Computed values

According to GGA-PBEsol, Li substituting for Al in nickel aluminate (I4₁/amd) (site fraction 1/8) has a near-Fermi-level density of states (DOS, window half-width ≈ 0.4 eV) of 0.315 states/eV per atom, a spin polarisation in the vicinity of the Fermi level of -97.53 %, a net μ_spin per cell of 10 μB and a highest spin moment of any atom of 1.713 μB.
According to GGA-PBEsol, a neutral V vacancy in Cr2MoVO6 (R3) (40-atom cell) has a near-Fermi-level density of states (DOS, window half-width ≈ 0.4 eV) of 0.374 states/eV per atom, a spin polarisation in the vicinity of the Fermi level of -58.64 %, a net μ_spin per cell of 8.999 μB and a highest spin moment of any atom of 2.171 μB.